Calculated properties

According to rev-vdW-DF2, CCCC adsorbed on the Mo (321) facet has a shortest bond from adsorbate C to surface Mo of 2.11 Å and a longest C-C bond length within the adsorbate of 1.47 Å.